First-principles data

Formula & Symmetry & Case & Method & Remark & Result \\
\hline
CaF2-type platinum dialuminide & - & titanium on the platinum site, 1 out of 8 & LDA & - & near-Fermi-level density of states (DOS, window half-width ≈ 0.4 eV) 0.524 states/eV per atom \\
gallium tantalate (GaTaO$_4$) & I4$_1$md & (110) surface plane, 11.6-Å-thick slab & MACE-MPA-0 (machine-learned potential) & - & surface energy per unit area 1.0 J/m² \\
Cu4InSb & F-43m & - & HSE06 & - & theoretical E$_{gap}$ 0.0 eV \\
A15 Nb$_3$In & - & titanium on the niobium site, 1 out of 24 & HSE06 & doubtful: the cells may differ in a second way, such as a distortion that only some of them made, so their differences needn't come from the stated change & substitutional energy -0.4 eV \\
CaMg$_4$Ir & Pmma & manganese on the iridium site, 1 out of 4 & PBEsol+DMFT & - & largest local d moment surviving at long times in the paramagnet 3.167 μB; maximum instantaneous local moment of a d shell 3.300 μB \\
Sc4Zr5 & I4/mmm & (110) surface, 13.5 Å film & WC & - & work function φ 3.3 eV \\
HfMoO$_4$ & I4$_1$/amd & - & PET-OMat-S (machine-learned potential) & without LO-TO splitting & ω$_{max}$(Γ) 682 cm^-1 \\
Ge$_2$C & I$\bar{4}$m2 & nitrogen on the carbon site, x_N = 10% & HSE06 & doubtful: the average over energy may be far from the value at the Fermi level itself, and can even change the other way & near-Fermi-level density of states (DOS, window half-width ≈ 0.4 eV) 0.092 states/eV per atom \\